Computed values

1. GaAl2B2P5 (Imm2): PET-OMAD-S (machine-learned potential) (remark: without LO-TO splitting) ω_max(Γ) 675 cm⁻¹
2. WO3 (Pm-3m, no. 221), +1.2% biaxial strain in the (111) plane: DFT-HSE06 calculated minimum direct band gap 2.733 eV, E_strain 4.081 meV per atom, mean in-plane stress σ_∥ (positive = tensile) 4.015 GPa; vs measured: unstrained WO3 (P21/c): smallest direct gap = 3.5 eV (direct optical gap, photoelectrochemical)
3. Sc2ZnSnO6 (R3, no. 146): DFT-r2SCAN total (electronic + ionic) dielectric constant 16.8
4. PtCuS2 (Pmna, no. 53): DFT-PBEsol density of electronic states g(E) within roughly 0.2 eV on either side of the Fermi level 0.298 states/eV per atom, shear modulus (VRH average) 21.31 GPa, E_VRH 60.01 GPa, Poisson's ratio (Voigt–Reuss–Hill average) 0.408, longitudinal sound speed in the polycrystalline material 4.281 km/s, transverse sound velocity v_t of the polycrystalline aggregate 1.687 km/s
5. Ca3Cd2 (Immm, no. 71): AM05 density of electronic states g(E) within roughly 0.2 eV on either side of the Fermi level 0.835 states/eV per atom
6. Cs2CaMgAs2 (P-4m2): DFT-PBEsol calculated minimum direct band gap 1.369 eV
7. AlPOTeSe2 (P1, no. 1): r2SCAN+D3(BJ)-ATM total (electronic + ionic) dielectric constant 8.1
8. PbGe8Si3 (P3m1, no. 156), at 2 GPa: DFT (LDA) volume 22.5 A^3/atom
9. FePtNi10 (C2/m), -2.4% uniaxial strain along [010]: DFT-HSE06 calculated VBM–CBM gap 0.00 eV
10. BeOsGe (I4mm, no. 107): MACE-MPA-0 (machine-learned potential) formation energy -0.20 eV/atom
11. ZrNi4Ga (F-43m, no. 216): DFT-PBEsol direction-averaged Drude plasma frequency 3.170 eV, mean ρ_0 × λ over crystal directions 12.39 10⁻¹⁶ Ω m², Poisson's ratio (Voigt–Reuss–Hill average) 0.343, longitudinal sound speed in the polycrystalline material 5.684 km/s, transverse sound velocity v_t of the polycrystalline aggregate 2.778 km/s, Debye temperature from elastic wave velocities 399.6 K
12. Pb3ZnSe4 (I-42m, no. 121): r2SCAN+rVV10+SOC volume 34.2 A^3/atom
13. Ti3Ru (P4/mmm, no. 123): DFT-r2SCAN electrical resistivity at 300 K 43.1 μΩ cm
14. Ti2Pt3Ga (P4/mmm, no. 123): DFT-r2SCAN formation energy -0.83 eV/atom
15. TiPtS2Se2 (C2/m, no. 12), on the lattice of SnPtS2Se2: DFT-HSE06 calculated VBM–CBM gap 0.78 eV
16. Cd5ZnSeS3Te2 (Cm, no. 8): DFT-HSE06 volume 28.1 A^3/atom
17. CaAuZn2Sn (I4mm, no. 107): DFT-r2SCAN formation energy -0.45 eV/atom
18. LT-TiPtGe, +3% biaxial strain in the (110) plane: DFT-r2SCAN total (electronic + ionic) dielectric constant 23.9
19. SrLaPd2 (P4/mmm): WC (remark: doubtful) average v_F 4.806 10⁵ m/s
20. Ti2N2O (I4/mmm, no. 139): DFT-HSE06 calculated VBM–CBM gap 1.71 eV
21. InGa5Sb6 (P3m1, no. 156): DFT-HSE06 formation energy -0.24 eV/atom
22. Hf5S3Se5Te2 (P3m1), +4.5% biaxial strain in the (0001) plane: HSE06+D3(BJ) calculated minimum direct band gap 1.027 eV
23. BaHfBi2 (R-3m, no. 166), +1% biaxial strain in the (0001) plane: DFT-PBEsol lowest optical-branch frequency at the BZ center (negative for an imaginary mode) 73.38 cm⁻¹
24. CuMoO4-III, -3% biaxial strain in the (010) plane: DFT-r2SCAN (remark: not the ground state; doubtful: two programs disagree under PBEsol) highest spin moment of any atom 0.685 Bohr magnetons, E_strain 13.45 meV per atom, mean in-plane stress σ_∥ (positive = tensile) -6.696 GPa